First-principles data

With r²SCAN, we obtain for hexagonal CaO (space group P63/mmc, no. 194) (+1.5% (0001) biaxial strain) a lattice parameter a of 3.357 angstrom, a lattice constant c of 5.788 angstrom, a crystallographic density Dx of 3.297 g/cc, an average distance from each atom to its closest neighbor of 2.419 angstrom, a minimum first-shell coordination distance d_min of Ca of 2.419 angstrom and a d_max from Ca to its first coordination shell of 2.419 angstrom. In experiments on unstrained CaO (Fm-3m), the density is 3.32 g/cm³ (theoretical density).
Calculations on tetragonal GaAl2P3 (space group I-4m2, no. 119) (-2% (001) biaxial strain) with r²SCAN yield a lattice parameter a of 3.789 angstrom, a lattice constant c of 16.69 angstrom, a crystallographic density Dx of 3.003 g/cc, an average distance from each atom to its closest neighbor of 2.349 angstrom, a minimum first-shell coordination distance d_min of Ga of 2.348 angstrom and a d_max from Ga to its first coordination shell of 2.348 angstrom.
Calculations on Al3PSb2 (space group P3m1) (+0.8% uniaxial strain along [0001]) with r²SCAN yield a lattice parameter a of 4.196 angstrom, a lattice constant c of 20.83 angstrom, a crystallographic density Dx of 3.718 g/cc, an average distance from each atom to its closest neighbor of 2.524 angstrom, a minimum first-shell coordination distance d_min of Sb of 2.619 angstrom and a d_max from Sb to its first coordination shell of 2.680 angstrom.
Calculations on Co3Ni5 (space group P2/m) with r²SCAN yield a lattice parameter a of 4.906 angstrom, a lattice constant b of 3.522 angstrom, a lattice constant c of 5.411 angstrom, a crystallographic density Dx of 9.212 g/cc, an average distance from each atom to its closest neighbor of 2.440 angstrom and a cell angle beta (conventional cell) of 114.9 degrees.
Calculations on tetragonal ordered MgS0.5Te0.5 (space group I-42d, no. 122) (under an applied pressure of 3 GPa) with r²SCAN yield a lattice parameter a of 5.954 angstrom, a lattice constant c of 11.77 angstrom, a crystallographic density Dx of 3.314 g/cc, an average distance from each atom to its closest neighbor of 2.501 angstrom, a minimum first-shell coordination distance d_min of Te of 2.730 angstrom and a d_max from Te to its first coordination shell of 2.730 angstrom.
Calculations on rhombohedral CsK2InCl6 (space group R3, no. 146) with HSE06 yield a lattice parameter a of 7.748 angstrom, a lattice constant c of 20.35 angstrom, a crystallographic density Dx of 2.536 g/cc and an average distance from each atom to its closest neighbor of 2.741 angstrom.
With GGA-PBEsol, we obtain for AgInSb (space group Fmmm) a lattice parameter a of 5.588 angstrom, a lattice constant b of 9.704 angstrom, a lattice constant c of 10.13 angstrom, a crystallographic density Dx of 8.332 g/cc and an average distance from each atom to its closest neighbor of 2.935 angstrom.
Calculations on cubic Au2S (space group Pn-3m, no. 224) (under an applied pressure of 1 GPa) with HSE06 yield a lattice parameter a of 5.280 angstrom, a crystallographic density Dx of 9.611 g/cc, an average distance from each atom to its closest neighbor of 2.286 angstrom, a minimum first-shell coordination distance d_min of S of 2.286 angstrom, a d_max from S to its first coordination shell of 2.286 angstrom and a change in cell volume of -1.343 %. Experiment gives Au2S (Cu2O type, Pn-3m) at ambient pressure a = 5.02 Å (metastable compound). Experiment gives Au2S (cubic, Pn-3m) at ambient pressure a density of 11 g/cm³ (298 K).
With r²SCAN, we obtain for hexagonal AuIn (space group P63/mmc, no. 194) a lattice parameter a of 4.284 angstrom, a lattice constant c of 5.634 angstrom, a crystallographic density Dx of 11.56 g/cc and an average distance from each atom to its closest neighbor of 2.832 angstrom.
With GGA-PBEsol, we obtain for BaAgGa6 (space group P4/mmm) a lattice parameter a of 4.554 angstrom, a lattice constant c of 7.904 angstrom, a crystallographic density Dx of 6.722 g/cc and an average distance from each atom to its closest neighbor of 2.716 angstrom.
With r2SCAN+D3(BJ), we obtain for C6N4 (space group P21/c) a lattice parameter a of 6.892 angstrom, a lattice constant c of 9.412 angstrom, a crystallographic density Dx of 1.410 g/cc, an average distance from each atom to its closest neighbor of 1.196 angstrom, a cell angle beta (conventional cell) of 129.5 degrees and a minimum first-shell coordination distance d_min of C of 1.153 angstrom.
Calculations on triclinic V5Ni (space group P-1, no. 2) with r²SCAN yield a lattice parameter a of 3.014 angstrom, a lattice constant b of 4.861 angstrom, a lattice constant c of 5.787 angstrom, a crystallographic density Dx of 6.814 g/cc, an average distance from each atom to its closest neighbor of 2.534 angstrom and an average nearest-neighbor distance around Ni (CN = 14) of 2.720 angstrom.
Calculations on InBiTa2O8 (space group P-1) (-1.6% biaxial strain in the (001) plane) with HSE06 yield a lattice parameter a of 5.275 angstrom, a lattice constant b of 7.482 angstrom, a lattice constant c of 7.731 angstrom, a crystallographic density Dx of 8.996 g/cc, an average distance from each atom to its closest neighbor of 1.967 angstrom and a minimum first-shell coordination distance d_min of Bi of 2.196 angstrom.
Calculations on tetragonal LaAu2In2 (space group I4/mmm, no. 139) with r²SCAN yield a lattice parameter a of 4.408 angstrom, a lattice constant c of 12.36 angstrom, a crystallographic density Dx of 10.54 g/cc and an average distance from each atom to its closest neighbor of 2.881 angstrom.
With r²SCAN, we obtain for Ga3AlSb4 (space group Pm) a lattice parameter a of 7.140 angstrom, a lattice constant b of 4.334 angstrom, a lattice constant c of 7.494 angstrom, a crystallographic density Dx of 5.178 g/cc, an average distance from each atom to its closest neighbor of 2.655 angstrom and a cell angle beta (conventional cell) of 90.01 degrees.
Calculations on tetragonal Ti4TaCo3 (space group P4/mmm, no. 123) with r²SCAN yield a lattice parameter a of 2.996 angstrom, a lattice constant c of 12.49 angstrom, a crystallographic density Dx of 8.134 g/cc, an average distance from each atom to its closest neighbor of 2.595 angstrom, a minimum first-shell coordination distance d_min of Ti of 2.537 angstrom and a d_max from Ti to its first coordination shell of 2.996 angstrom.
Calculations on trigonal ordered Sn0.5Ge0.5 (space group P3m1, no. 156) with r²SCAN yield a lattice parameter a of 4.337 angstrom, a lattice constant c of 10.70 angstrom, a crystallographic density Dx of 5.466 g/cc, an average distance from each atom to its closest neighbor of 2.633 angstrom, a minimum first-shell coordination distance d_min of Sn of 2.640 angstrom and a d_max from Sn to its first coordination shell of 2.752 angstrom.
Calculations on monoclinic FrAgF5 (space group C2/m, no. 12) (-1% (010) biaxial strain) with r²SCAN yield a lattice parameter a of 11.12 angstrom, a lattice constant b of 4.229 angstrom, a lattice constant c of 6.960 angstrom, a crystallographic density Dx of 5.532 g/cc, an average distance from each atom to its closest neighbor of 2.130 angstrom and a minimum first-shell coordination distance d_min of F of 1.907 angstrom.
Calculations on hexagonal diamond Si (+0.75% (0001) biaxial strain) with r²SCAN yield a lattice parameter a of 3.858 angstrom, a lattice constant c of 6.322 angstrom, a crystallographic density Dx of 2.289 g/cc, an average distance from each atom to its closest neighbor of 2.363 angstrom, a minimum first-shell coordination distance d_min of Si of 2.363 angstrom and a d_max from Si to its first coordination shell of 2.371 angstrom. Measurements on unstrained Si (Si(IV), hexagonal hP4, P63/mmc) find a = 3.8, c = 6.28 Å (293 K, metastable phase). Measurements on unstrained Si (diamond, Fd-3m) find a density of 2.3296 g/cm³ (298 K, X-ray density).
With r²SCAN, we obtain for rhombohedral La2Ge2Se (space group R-3m, no. 166) (under an applied pressure of 2 GPa) a lattice parameter a of 4.316 angstrom, a lattice constant c of 23.57 angstrom, a crystallographic density Dx of 6.578 g/cc, an average distance from each atom to its closest neighbor of 2.869 angstrom, a minimum first-shell coordination distance d_min of Se of 3.111 angstrom and a d_max from Se to its first coordination shell of 3.111 angstrom.
Calculations on Ti2V2W3 (space group R-3m) with r²SCAN yield a lattice parameter a of 4.431 angstrom, a lattice constant c of 18.81 angstrom, a crystallographic density Dx of 11.67 g/cc and an average distance from each atom to its closest neighbor of 2.629 angstrom.
With r²SCAN, we obtain for tetragonal NiGe (space group P4/nmm, no. 129) (-1.5% (110) biaxial strain) a lattice parameter a of 3.289 angstrom, a lattice constant c of 4.696 angstrom, a crystallographic density Dx of 8.586 g/cc, an average distance from each atom to its closest neighbor of 2.307 angstrom, a minimum first-shell coordination distance d_min of Ni of 2.307 angstrom and a d_max from Ni to its first coordination shell of 2.774 angstrom.
Calculations on VRhZn (space group P4/nmm) with r²SCAN yield a lattice parameter a of 2.973 angstrom, a lattice constant c of 9.086 angstrom, a crystallographic density Dx of 9.068 g/cc, an average distance from each atom to its closest neighbor of 2.564 angstrom and an average nearest-neighbor distance around Zn (CN = 14) of 2.779 angstrom.
With r²SCAN, we obtain for 15R-ZnS (space group R3m, no. 160) a lattice parameter a of 3.807 angstrom, a lattice constant c of 46.81 angstrom, a crystallographic density Dx of 4.131 g/cc and an average distance from each atom to its closest neighbor of 2.333 angstrom. In the lab, it shows a = 3.822, c = 46.79 Å (SiC-type polytype, c = 46.79 A). In the lab, ZnS (α, P63mc) shows a density of 4.087 g/cm³.
With r²SCAN, we obtain for orthorhombic NbVW (space group Imma, no. 74) a lattice parameter a of 5.125 angstrom, a lattice constant b of 5.213 angstrom, a lattice constant c of 7.295 angstrom, a crystallographic density Dx of 11.17 g/cc and an average distance from each atom to its closest neighbor of 2.720 angstrom.
With r2SCAN+D3(BJ), we obtain for monoclinic SiS2 (space group P21/c, no. 14) a lattice parameter a of 6.193 angstrom, a lattice constant b of 7.799 angstrom, a lattice constant c of 5.840 angstrom, a crystallographic density Dx of 2.237 g/cc, an average distance from each atom to its closest neighbor of 2.128 angstrom and a cell angle beta (conventional cell) of 104.0 degrees. Measurements on SiS2 (orthorhombic, Ibam) find a density of 2.02 g/cm³.
Calculations on trigonal Mo3S3Se2Te (space group P3m1, no. 156) (-0.8% strain applied along the [1-100] axis) with r2SCAN+D3(BJ) yield a lattice parameter a of 3.255 angstrom, a lattice constant c of 19.29 angstrom, a crystallographic density Dx of 6.253 g/cc, an average distance from each atom to its closest neighbor of 2.476 angstrom, a minimum first-shell coordination distance d_min of S of 2.400 angstrom and a d_max from S to its first coordination shell of 2.427 angstrom.
Calculations on monoclinic AlBN2 (space group Pm, no. 6) (+2.4% (100) biaxial strain) with r2SCAN+rVV10 yield a lattice parameter a of 3.127 angstrom, a lattice constant b of 2.849 angstrom, a lattice constant c of 4.531 angstrom, a crystallographic density Dx of 2.806 g/cc, an average distance from each atom to its closest neighbor of 1.537 angstrom and a minimum first-shell coordination distance d_min of B of 1.366 angstrom.
Calculations on monoclinic HfNiSi4 (space group C2/m, no. 12) with r²SCAN yield a lattice parameter a of 6.385 angstrom, a lattice constant b of 3.688 angstrom, a lattice constant c of 8.123 angstrom, a crystallographic density Dx of 6.291 g/cc, an average distance from each atom to its closest neighbor of 2.369 angstrom and an average nearest-neighbor distance around Hf (CN = 8) of 2.743 angstrom.
With HSE06, we obtain for Mg3ZnO4 (space group P-6m2) a lattice parameter a of 3.482 angstrom, a lattice constant c of 8.459 angstrom, a crystallographic density Dx of 3.782 g/cc and an average distance from each atom to its closest neighbor of 2.010 angstrom.
Calculations on MgSiO3 post-perovskite (space group Cmcm) with HSE06 yield a lattice parameter a of 2.679 angstrom, a lattice constant b of 9.085 angstrom, a lattice constant c of 6.646 angstrom, a crystallographic density Dx of 4.122 g/cc, an average distance from each atom to its closest neighbor of 1.839 angstrom and a minimum first-shell coordination distance d_min of O of 1.788 angstrom. Measurements on MgSiO3 (phase not stated) find a density of 3.16 g/cm³.
With r²SCAN, we obtain for CdGeP2 chalcopyrite a lattice parameter a of 5.761 angstrom, a lattice constant c of 10.83 angstrom, a crystallographic density Dx of 4.564 g/cc and an average distance from each atom to its closest neighbor of 2.393 angstrom. In experiments on it, a = 5.74, c = 10.776 Å (chalcopyrite, 298 K) and the density is 4.48 g/cm³ (chalcopyrite).